Simulation summary

* ordered GeSe0.25S0.75 (P-1, #2), Pd substituting for Ge (Pd_Ge), an ordered alloy, on the 2i site with 2 S + 1 Se neighbours at a mean 2.48 Å: r²SCAN+rVV10 Bader charge of the Pd atom in charge state 0 0.30 e, Bader charge of the Pd atom in charge state -1 0.16 e, Bader charge of the Pd atom in charge state -2 0.00 e
* ordered Hf0.5Zr0.5O2 (Pc, #7), Al-Ta pair (Al_Hf–Ta_Hf), polar orthorhombic phase, Hf and Zr in alternate (001) planes, charge +1, spin 1/2, about C1 symmetry, nucleus: O with 1 Al at 1.96 Å, 1 Hf at 2.05 Å and 1 Zr at 2.19 Å, 2.41 Å from the atom with the most spin: DD-PBE0 on HSE06 geometries isotropic hyperfine parameter a for ¹⁷O -29.0 MHz, anisotropic part b of the ¹⁷O hyperfine interaction (A∥ = a_iso + 2b) -26.5 MHz, ¹⁷O nuclear quadrupole coupling e²Qq/h -1.82 MHz, spin density integrated over the atom's Voronoi cell 0.158 electrons
* OH-terminated amorphous SiO2 (4.1 OH nm⁻²), C atom (in C6H16N2Zr; bonded to 2 H, N and C; one of 2 alike) of the adsorbed product of the step O-H* + O-Zr(NEtMe)3* → (O)2Zr(NEtMe)2* + HNEtMe (earlier: Zr(NEtMe)4 binds at O-H and loses NEtMe as HNEtMe), coverage 0.69 per nm²: HSE06 ΔSCF on r²SCAN+rVV10 geometries (remark: its lab check passed, but had no case like this; one small patch, and a learned potential made the glass; the surface is metastable, as it has a lower form; the product may have lower forms) BE(C 1s) relative to E_vac of the surface prior to adsorption (single-line experimental calibration) 291.03 eV
* Hf(CpH)Cp adsorbed on Hf/N-terminated HfN(100): rev-vdW-DF2 Bader charge on the adsorbate (net) -0.43 e, adsorption-induced work function change at a coverage of one adsorbate per 1.54 nm² 0.28 eV, highest-frequency harmonic mode of the adsorbate 3155 cm⁻¹
* ZnInGaO4 (R3m, #160), As interstitial (As_i), ordered model, charge +3: PBEsol (partly with r²SCAN force constants) + T-matrix (remark: not checked against measurements; the defect's scattering is probably a little low; a charged defect's resonance can depend on the cell's size; the real, disordered material conducts heat much less well; rough, as an atom is too loosely held to be harmonic) ν_res, lowest resonant scattering frequency of phonons, sharp or broad, from phase shifts 0.72 THz
* Pca2₁ Hf0.5Zr0.5O2, (101) film at +1% biaxial strain, one quasi-random Hf16Zr16O64 cell, uniform polarization reversal with oxygen crossing the cation planes, through Pbcm: r2SCAN (remark: not checked against measurements) transition-state energy for polarization switching, relative to the initial polar state 180.3 meV per formula unit, P_sp (half the switching charge along c) 69.9 μC/cm2
* thermally activated (plasma-free) ALD of Al3Ti on Al3Ti(110) with Al termination, half-cycles in the order Ti(C6H6)2, AlH(CH3)2, doses: 10 Pa for 2 s then 100 Pa for 10 s, with 5 s purges: a mean-field microkinetic model on rev-vdW-DF2 (worse than guessing on published processes) (remark: this model missed its lab check; the model has no sink for the precursor's carbon, so any that stays limits growth; the cycles deposit an excess of the co-reactant's metal, with solid C favoured; the co-reactant alone keeps depositing its own metal) net Al growth per cycle at 400 °C 830 atoms/nm²
* [Hf(HPO4)(OH)4(H2O)]²⁻ + H3PO4 ⇌ [Hf(HPO4)(H2PO4)(OH)3(H2O)]²⁻ + H2O in water, ligand, in any protonation state: phosphate: ωB97M-V/SMD//B3LYP-D4 with no outer waters (remark: not checked against measurements, and ωB97M-V/SMD's mean absolute error on binding constants is 9.3 log units) logarithm of the equilibrium constant (log_10 K) at 25 °C 14.2, standard reaction Gibbs energy at 25 °C -81.3 kJ mol⁻¹
* Si2Cl6* dissociation to SiCl2SiCl3* + Cl* on the (10-12) face of Si-terminated NbSi2 carrying 3.9 CH3O per nm², 1.53 nm² cell: rev-vdW-DF2 (remark: this method missed its lab check on clean surfaces' barriers; the layer rearranges into a higher form than its reference, and a lower one may exist; it binds differently on the clean surface) ΔΔE_TS (covered − clean, each vs. gas phase) 0.04 eV
* HfO2 with the monoclinic P21/c structure and dual cation substitution by Y (3.12%) and V (3.12%), stress-free, one quasi-random Hf30YVO64 cell: HSE06 on r²SCAN+rVV10 geometries (remark: not checked against measurements) total energy difference with respect to the polar Pca2_1 polymorph -56.7 meV per formula unit
* O-vacancy defect with NH added, near the a-Al2O3/a-InGaZnO4 heterointerface, 0.2 Å into the amorphous InGaZnO4 from interface 1: r2SCAN (remark: one site in one model; a metastable level in HSE06; the glass itself may hold the carrier; the passivant doesn't stay bonded at the defect; the defect moves or rebonds away from this site; includes a wider rearrangement of the stack; an unsure charge correction; the same calculation in HSE06 missed its lab check) +4/+3 trap level above the valence band edge of amorphous InGaZnO4 0.63 eV
* Mo interstitial in a-Ta3N5, charge 0, mean over cells: r2SCAN (remark: not checked against measurements; a learned potential made the glass; charge or spin leaves the guest in some cells; a saddle is unconfirmed) energy barrier to migrate 10 Å from the most stable site 3.60 eV
* migration of Ru along a Σ3 [1-10](111) symmetric tilt grain boundary in fcc-Cu: PBEsol (remark: the same calculation in r2SCAN missed its lab check) energy of substitutional Ru above the most favourable Ru configuration there 0.00 eV, energy of the Ru–vacancy complex on Cu sites above the most stable Ru configuration there 1.26 eV
* reaction MoO2(CH3)I* + H* → MoO2I* + CH4* on the Mo(111) surface: harmonic transition-state theory on RPBE//rev-vdW-DF2 log10 of the forward rate constant in s⁻¹ at 200 °C, per site at unit coverages 5.4, log10 of the forward rate constant in s⁻¹ at 300 °C, per site at unit coverages 6.9, log10 of the forward rate constant in s⁻¹ at 400 °C, per site at unit coverages 7.9
* antipolar orthorhombic (Pbca) Hf0.5Zr0.5O2 doped with 6.25 cat.% Mg, charge-compensated by oxygen vacancies on 3.12% of the O sites, clamped to the polar phase's (111) plane at -2% biaxial strain, in its own lowest orientation, one quasi-random Hf15Zr15Mg2O62 cell: LDA (remark: not checked against measurements) pseudocubic short-axis length 4.928 Å, intermediate pseudocubic lattice parameter 5.007 Å, longest cell edge in the pseudocubic setting 5.132 Å
* otherwise clean GaAs(110) at ε_∥ = +1.5%, reaction CH3* + H* → CH4(g) (recombinative desorption) at two bonded surface atoms (Ga-CH3 and As-H), 1.39 nm² cell: HSE06-D3(BJ)//r²SCAN+rVV10 (remark: r2SCAN+rVV10 missed its lab check on barriers; a higher saddle may lie on the way) activation energy E_a 1.64 eV, reverse barrier from the adsorbed products 1.93 eV
* ZrO2(-111) (monoclinic, hydroxylated, bridging OH at 4.5 nm⁻²), C atom (bonded to 4 C) of intact adsorbed dicobalt hexacarbonyl tert-butylacetylene, coverage 0.75 per nm²: HSE06 ΔSCF on r²SCAN+rVV10 geometries (remark: its lab check passed, but had no case like this; at best metastable, as a reacted form is lower; less sure, as electrons probably drifted into a level that the hole pulls down) BE(C 1s) relative to E_vac of the surface prior to adsorption (single-line experimental calibration) 290.56 eV
* N on O's site near the interface of amorphous SiO2 on amorphous InGaZnO4, 6.5 Å into the amorphous InGaZnO4 from interface 1: HSE06 (remark: one site in one model; one charge is only metastable; the glass itself may hold the carrier; includes a wider rearrangement of the stack; an unsure charge correction; this method missed its lab check) +4/+3 trap level above the valence band edge of amorphous InGaZnO4 2.88 eV
* clean (110)-oriented InP surface, surface In atom (bonded to 3 P, and to O of the adsorbate; 0.2 Å below the adsorbate-free surface's top heavy atom) beside the adsorbed product of the step MeOH → OMe* + H* (MeOH dissociates at a bond to H), coverage 0.68 per nm²: PBEsol ΔSCF on r²SCAN+rVV10 geometries (remark: its lab check passed, but had no case like this; the product may have lower forms) In 3d5/2 binding energy shift relative to the substrate peak -0.29 eV
* cubic CdTe, Sb substituting for Cd (Sb_Cd): DD-RSH-CAM distance between Sb and its nearest neighbor Te in the +2 charge state 2.85 Å, off-centre displacement of the Sb atom at charge +2 0.05 Å, distance between Sb and its nearest neighbor Te in the +1 charge state 2.88 Å, off-centre displacement of the Sb atom at charge +1 0.21 Å, distance between Sb and its nearest neighbor Te in the 0 charge state 2.87 Å, off-centre displacement of the Sb atom at charge 0 1.04 Å
* gas-phase protolysis Ni(Me-amd)2 + HCOOH → Ni(Me-amd)(HCOO) + HMe-amd, HMe-amd: N,N'-dimethylacetamidine, Me-amd: N,N'-dimethylacetamidinate: r²SCAN-D4//ωB97X-D3(BJ) (remark: the same calculation in ωB97M-V missed its lab check on activation energies; the saddle lies below the separated products; spin-contaminated) activation enthalpy at 298 K relative to the separated reactants on the singlet surface -36.1 kJ mol⁻¹
* α-Al2O3 (R-3c), Cd on Al's site, charge 0, spin 1/2, about C1 symmetry, nucleus: O with 3 Al at 1.81 to 1.92 Å and 1 Cd at 2.05 Å, 2.81 Å from the atom with the most spin: HSE06 p-projected spin magnetization within the atom's PAW sphere 0.055 electrons
* 2H-AlN, Hf-S pair (Hf_Al–S_N), charge +1, spin 1/2, about Cs symmetry, nucleus: Al with 4 N at 1.86 to 1.90 Å, 3.23 Å from the atom with the most spin, mean of 2 alike: HSE06 (remark: the isotropic part lacks core polarization) ²⁷Al isotropic hyperfine coupling constant 4.66 MHz, axial part b of the aluminum-27 hyperfine interaction (A∥ = A_iso + 2b) 0.84 MHz
* MoSi2 (I4/mmm, #139), Si self-interstitial (Si_i): r2SCAN (remark: not checked against measurements; may not be converged with the cell's size) effective energy of formation of the defect at 300 °C, stoichiometric crystal 5.07 eV
* gallium zinc oxide (amorphous, 1 Ga per 5 Zn), Ga atom (bonded to 4 O at 1.83 to 1.91 Å), defect-free, quenched sample 6: r2SCAN (remark: such values missed their lab check; a learned potential made the glass) ⁷¹Ga quadrupole coupling constant (C_Q) 7.3 MHz, quadrupole asymmetry parameter η 0.33
* L1₂ Al3Sc Σ11 (113)[1-10] symmetric tilt grain boundary with Ti replacing Al, 0.9 solute atoms per nm²: r²SCAN + Landauer transport (remark: this method missed its lab check on pure metals' clean boundaries; the functionals differ widely on the added resistance; what a magnetic solute adds depends strongly on the functional; the functionals differ on the solute's moment; may not be converged) ΔRA relative to the clean boundary -0.12 fΩ m², RA 1.62 fΩ m², mean electron reflectance 48.1 %, specific Landauer conductance (per unit area) 0.2970 ×10¹⁵ S/m²
* amorphous In-Ga-Zn-O (In:Ga:Zn = 1:4:1), Zn atom (neighbours O at 1.99, 2.07, 2.11 and 2.49 Å; H at 1.72 Å; nearest metal Ga at 2.93 Å; 1.72 Å from the defect) at an O vacancy holding two H (charge +2; as one H on metal and a hydroxyl; the missing O was bonded to 1 In, 1 Ga and 1 Zn; nearest metals Ga at 2.1 Å, Zn at 2.2 Å, In at 2.7 Å, Ga at 2.8 Å and Zn at 3.1 Å): LAK on r²SCAN geometries (remark: such values missed their lab check; a learned potential made the glass) ⁶⁷Zn C_Q 21.4 MHz, quadrupole asymmetry parameter η 0.79
* amorphous In-Ga-Zn-O (In:Ga:Zn = 1:1:2), O atom (neighbours Ga at 1.91 Å (which has 3 O), Zn at 2.11 Å (4 O), In at 2.12 Å (5 O), In at 2.31 Å (6 O); 2.36 Å from the defect) at an O vacancy (charge 0; the missing O was bonded to 1 In, 1 Ga and 1 Zn; nearest metals Ga at 1.4 Å, In at 1.8 Å, Zn at 2.4 Å, Zn at 3.2 Å and Zn at 3.3 Å): LAK with a full core hole on r²SCAN geometries (remark: such values missed their lab check; a learned potential made the glass) O K-edge XAS onset shift vs. the same atom in the defect-free structure -0.10 eV, O K-edge XAS spectral centroid relative to that of the same atom in the absence of the defect 0.10 eV
* bare InSb(110), neutral Al atom on In's site, 1.80 nm² cell: r²SCAN+rVV10 (remark: this method missed its lab check) E_seg(6→surface), negative = favourable 0.25 eV, segregation energy from the 6th to the 2nd atomic layer, negative if favorable 0.00 eV, ΔE_seg(L6→L3), negative for favourable segregation -0.01 eV, energy of the atom in the fourth layer relative to the sixth layer 0.00 eV
* amorphous In-Ga oxide (In:Ga = 1:1), O atom (neighbours Ga at 1.88 Å (which has 4 O), In at 2.08 Å (4 O), In at 2.13 Å (4 O); 2.35 Å from the defect) at an O vacancy (charge 0; the missing O was bonded to 3 In and 1 Ga; nearest metals In at 1.6 Å, In at 2.0 Å, Ga at 2.4 Å, In at 2.4 Å and In at 3.7 Å), 1 eV broadening, energy scale calibrated to ZnO's measured peak: r²SCAN with a full core hole (remark: such values missed their lab check; a learned potential made the glass) E_onset (O K-edge, σ = 0.25 Mb) 531.29 eV, O K-edge XAS intensity-weighted average energy (IWAE, 528–548 eV) 538.37 eV, position of the 1st of 2 absorption peaks at the O K edge 533.1 eV, O K-edge XAS peak position (peak 2 of 2) 539.0 eV
* interstitial Si near the interface of SiO2 on Si3N4, 1.8 Å into the amorphous SiO2 from interface 1, bonded to 1 N + 2 O + 1 Si at charge +2, bonded to 2 O + 2 Si at charge 0: HISS (remark: one site in one model; a metastable level in HSE06; includes a wider rearrangement of the stack; the defect moves or rebonds away from this site; the same calculation in HSE06 missed its lab check) +1/0 trap level above the valence band edge of amorphous Si3N4 1.91 eV
* Ta2Si (I4/mcm, #140): PBEsol + non-self-consistent spin-orbit coupling on rescaled r²SCAN geometries (remark: not checked against measurements) bulk ballistic conductance per unit area along [100] at room temperature 0.257 ×10¹⁵ S/m²